First-principles data

compound  symmetry  system  functional  remark  result
CrO4Pd (110)  I41md  4.5 Å film  DFT-r2SCAN  -  electron affinity 6.1 eV
Y6NiI10  P-1  Ti substituting for Y (site 1 of 3), 1 in 12  r2SCAN+rVV10  doubtful: it includes the strain energy of another functional's geometry  substitution energy 1.9 eV
copper germanium sulfide (Cu2GeS3)  Cmc21  In substituting for Ge, 1 in 6  DFT (LDA)  doubtful: it includes the strain energy of another functional's geometry  substitution energy -0.3 eV
Al2InN6Sc3  Pm  Pb substituting for Sc (site 2 of 3), 1 in 12  DFT-HSE06  -  calculated widest gap near the Fermi level 1.113 eV; calculated gap between filled and empty levels 0.655 eV; net spin moment of the cell 1 μB; largest spin moment on one atom 0.197 μB
Al3CuNiPt3  R3  neutral Pt antisite on the Al site, 32-atom cell, from the pure elements  MACE-MPA-0 (machine-learned potential)  -  formation energy 1.8 eV
Al3CuY2 (11-20)  P3m1  4.4 Å film  BEEF-vdW  doubtful: it includes the strain energy of another functional's geometry  surface energy 1.4 J/m²
cesium silver iron chloride double perovskite (110)  -  14.3 Å film  DFT-HSE06  not the ground state  largest spin moment on one atom 4.165 μB
Co2In2La3Y  Cm  -  DFT-r2SCAN  -  density of states within about 0.4 eV of the Fermi level 0.667 states/eV per atom; energy of mixing from La2CoIn and Y2CoIn in the Cmcm structure -5.408 meV/atom
PbSe2Zn  P4/mmm  -  rSCAN  -  reflectance at 589 nm 55.56 %; extinction coefficient at 589 nm 3.102; refractive index at 193 nm 1.112; extinction coefficient at 193 nm 1.724
AgPt2S3  P-3m1  -  PET-OMat-S+D3(BJ) (machine-learned potential)  -  volume 18 Å³ per atom
BrClHNa (010)  Cm  4.4 Å film  DFT-HSE06  -  electron affinity 2.0 eV
OTeZr  P4/nmm  I substituting for Te, 1 in 8  HSE06+D3(BJ)  doubtful  calculated widest gap near the Fermi level 1.315 eV; net spin moment of the cell 0.000 μB; largest spin moment on one atom 0.000 μB
Si5C  P-3m1  B substituting for C, 1 in 6  GFN1-xTB (tight binding)  -  density of states within about 0.4 eV of the Fermi level 0.147 states/eV per atom
D022 NbAl3  I4/mmm  Cu substituting for Al (site 2 of 2), 1 in 27  r2SCAN+rVV10  -  density of states within about 0.4 eV of the Fermi level 0.244 states/eV per atom
ordered In0.375Ga0.25Al0.375N  Cmm2  neutral Al antisite on the Ga site (site 1 of 2), 32-atom cell, from the pure elements  DFT-r2SCAN  -  formation energy -1.9 eV
LaPt2Zn3  P6/mmm  Ag substituting for Zn, 1 in 18  SevenNet-0 (machine-learned potential)  -  substitution energy 0.5 eV
Mg2ZnHgSi4As8  Pm  -  DFT-PBEsol  -  formation energy -0.1 eV per atom
Pd7Rh  Fm-3m  -  AM05  -  density of states within about 0.4 eV of the Fermi level 1.750 states/eV per atom
Ag2BeI4 (101)  I-42m  11.2 Å film  DFT-PBEsol  -  surface energy 0.1 J/m²
AlLaO6Ru2  Pmn21  Y substituting for La, 1 in 4  DFT-r2SCAN  -  substitution energy -0.4 eV
CuHfTe2Ti5  Amm2  -  DFT-PBEsol  -  density of states within about 0.4 eV of the Fermi level 0.846 states/eV per atom; energy of mixing from Hf6CuTe2 and Ti6CuTe2 in the P-62m structure 23.94 meV/atom
AsPdRh (10-10)  P-62m  22.3 Å film  DFT-r2SCAN  -  calculated band gap 0.0 eV
Ag3GaMgZn (100)  P21/m  7.4 Å film  DFT-HSE06  doubtful: it includes the strain energy of another functional's geometry  surface energy 0.9 J/m²
Rb2HgGeSe4  I-4  (100) surface, 7.7 Å film  N12-SX  -  electron affinity 3.2 eV